Computed values

r2SCAN run on 4H-carborundum, Ga(Si)–P(C) pair, 4H polytype, charge 0, Cs symmetry, atom: the defect's P, with 3 Si and 1 Ga as neighbours finished: Einstein frequency along the stiffest axis (all other atoms fixed) = 496 cm⁻¹, middle principal Einstein frequency of the atom with the rest of the lattice held fixed = 490 cm⁻¹, ν̃_E (softest axis, all other atoms fixed) = 467 cm⁻¹